Calculations on a freestanding sheet of ordered ScSbSe0.5Te2.5 [Cm, #8] (2-layer) with PBE+D3(BJ) yield an energy of cleavage of 0.4 J/m².